Computed values

- BN (space group F-43m), vanadium (V, which isn't a vacancy) on B's site, charge -1, spin 3/2, about C3v symmetry, nucleus: N with 4 B at 1.56 to 1.59 Å, 3.01 Å from the atom with the most spin, mean of 3 alike: r2SCAN on HSE06 geometries quadrupole coupling eQVzz/h of ¹⁴N 0.23 MHz, net spin on the atom (in its Voronoi cell) 0.004 electrons
- wurtzite GaN (space group P63mc), Cd on Ga's site next to Zn on Ga's site, charge -1, spin 1/2, about C1 symmetry, nucleus: N with 3 Ga at 1.92 to 1.93 Å and 1 Zn at 2.02 Å, 3.07 Å from the atom with the most spin: PBEsol on HSE06 geometries (remark: the sign means little, as η is near 1) quadrupole coupling eQVzz/h of ¹⁴N -0.25 MHz
- aluminum nitride, complex formed by Zn substituting for Al and Ca substituting for Al, charge -1, spin 1/2, about Cs symmetry, nucleus: N with 3 Al at 1.84 to 1.86 Å and 1 Zn at 1.99 Å, 3.08 Å from the atom with the most spin, mean of 2 alike: r2SCAN on HSE06 geometries quadrupole coupling eQVzz/h of ¹⁴N 0.71 MHz, net spin on the atom (in its Voronoi cell) 0.036 electrons
- polar orthorhombic hafnia (space group Pca2₁), complex formed by a H interstitial defect and N substituting for O, charge +1, spin 1/2, on the O site with 3 Hf at a mean 2.10 Å, about C1 symmetry, nucleus: N with 1 H at 1.02 Å and 3 Hf at 2.13 to 2.49 Å, part of the defect and with the most spin: PBEsol on HSE06 geometries (remark: this charge is never the stable one; the electron may be partly the host's own; the sign means little, as η is near 1) quadrupole coupling eQVzz/h of ¹⁴N -3.71 MHz
- disilicon dinitride oxide (space group Cmc2₁), complex formed by B substituting for Si and B substituting for Si, charge -1, spin 1/2, about C1 symmetry, nucleus: N with 2 B at 1.68 to 1.69 Å and 1 Si at 1.79 Å, with the most spin: r2SCAN on HSE06 geometries quadrupole coupling eQVzz/h of ¹⁴N 3.76 MHz, net spin on the atom (in its Voronoi cell) 0.822 electrons
- HfSiO4 (space group I41/amd), N on O's site next to Si on Hf's site, charge 0, spin 1/2, about Cs symmetry, nucleus: N with 2 Si at 1.78 to 1.93 Å and 1 Hf at 2.41 Å, part of the defect and with the most spin: r2SCAN on HSE06 geometries quadrupole coupling eQVzz/h of ¹⁴N 4.75 MHz, net spin on the atom (in its Voronoi cell) 0.880 electrons
- rutile tin dioxide, complex formed by N substituting for O and N substituting for O, charge +2, spin 1, about C1 symmetry, nucleus: N with 1 N at 1.28 Å and 2 Sn at 2.12 to 2.34 Å, part of the defect and with the most spin: PBEsol on HSE06 geometries (remark: the sign means little, as η is near 1) quadrupole coupling eQVzz/h of ¹⁴N 0.72 MHz
- monoclinic zirconium dioxide (space group P2₁/c), complex formed by N substituting for O and Al substituting for Zr, charge +3, spin 1/2, on the O site with 3 Zr at a mean 2.09 Å, about C1 symmetry, nucleus: N with 2 O at 1.30 to 1.35 Å, 1 Al at 1.92 Å and 1 Zr at 2.86 Å, part of the defect and with the most spin: r2SCAN on HSE06 geometries quadrupole coupling eQVzz/h of ¹⁴N 4.78 MHz, net spin on the atom (in its Voronoi cell) 0.545 electrons